{"formula": "Ca3ZnO", "sg": "Pm-3m", "xc": "AM05", "lowest Γ-point phonon frequency excluding acoustic modes (imaginary reported as negative) [cm^-1]": 103.0}
{"formula": "Na4HF3", "sg": "Pm-3m", "xc": "DFT (PBEsol)", "remark": "without LO-TO splitting", "highest phonon wavenumber at q = 0 (without LO–TO splitting) [cm^-1]": 784}
{"formula": "Hf2Ti3NbN6", "sg": "P-6m2", "xc": "DFT (LDA)", "near-Fermi-level density of states (DOS, window half-width ≈ 0.4 eV) [states/eV per atom]": 0.345}
{"formula": "W2RhNi", "sg": "Pmm2", "xc": "DFT (r2SCAN)", "near-Fermi-level density of states (DOS, window half-width ≈ 0.2 eV) [states/eV per atom]": 0.647, "mean carrier speed at the Fermi energy [10⁵ m/s]": 4.430, "direction-averaged Drude plasma frequency [eV]": 5.512, "product of resistivity and electron mean free path, averaged over directions [10⁻¹⁶ Ω m²]": 8.645}